DFT results

[r2SCAN+rVV10] α-cristobalite SiO2(101) with 4.9 single silanols per nm², band of the O-H stretch of hydrogen-bonded OH bonded to Si (one mode per cell) at the reacting site after the step O-SiMe3* + AlCl3 → O-AlCl2* + SiMe3Cl (earlier: SiMe3(NMe2) binds at O-H and loses NMe2 as HNMe2), 1.6 nm² cell (remark: such values missed their lab check in r2SCAN+rVV10; the product may have lower forms; rough for a hydrogen-bonded group): anharmonic frequency (Morse estimate) = 3392 1/cm